compound & system & theory & remark & result \\
\hline
the reaction H2* → 2 H* on Ru(10-15) precovered with 2.4 Me-amd per nm² & 1.69 nm² cell, Me-amd: N,N'-dimethylacetamidinate & harmonic transition-state theory on rev-vdW-DF2 & this method missed its lab check on clean surfaces' barriers; an adsorbed state may be short-lived; it may split as it lands & log10 of the forward rate coefficient in s⁻¹ at 200 °C 10.2; log10 of the forward rate coefficient in s⁻¹ at 300 °C 10.7; log10 of the forward rate coefficient in s⁻¹ at 400 °C 11.0 \\
near-interfacial V_O in a stack of nitrided SiO$_2$ on the polar basal planes of 4H-SiC & 0.6 Å into the amorphous SiO2 from interface 2, the C face, (000-1), of 4H-SiC against nitrided SiO2, total charge +1, reaction: among the atoms of Si-H-C, a step that breaks C-H and forms C-Si and O-H & HSE06 + transition-state theory with a kT/h prefactor & one path at one site in one model; a more direct path may be much lower; the products have a lower arrangement; not checked against measurements & log10 of the ZPE-corrected reverse rate constant in s⁻¹ at 125 °C -9.7; log10 of the ZPE-corrected reverse rate constant in s⁻¹ at 400 °C -0.2 \\
OH⁻ attack on an Al(OH)$_2$(H$_2$O)-AsH$_2$ cluster representing AlAs with Al–As bond rupture in aqueous medium & microsolvated by 3 additional H2O, c(etchant) = 1 mol/L, bond hydrolysis & ωB97M-V/SMD//B3LYP-D4 & this method missed its lab check; the metal has fewer neighbors than in many solids, so may react far more easily than its film; the metal may hold too few waters; ωB97M-V's barriers on metals are below measured ones & free energy of activation ΔG$_{act}$ (25 °C, max. rise from reactants or any prior minimum) 21.5 kJ/mol; log₁₀(k$_{TST}$/s⁻¹) per bond (25 °C, [etchant] = 1 M) 9.0 \\
0.25 ML O(fcc)/Ir(111)-(2×2) & O atom (bonded to C; O-C 1.14 Å; one of 4 alike) of intact adsorbed dicobalt hexacarbonyl tert-butylacetylene, adsorbate coverage of 0.98 per nm² & PBEsol ΔSCF on r²SCAN+rVV10 geometries & not checked against measurements; at best metastable, as a reacted form is lower; a charge-transfer final state, so the main line may lie higher & ΔE$_B$(O 1s) + Φ(adsorbate-free surface), relative to gaseous Co2(CO)6(HC≡CtBu), O bonded to C -0.92 eV \\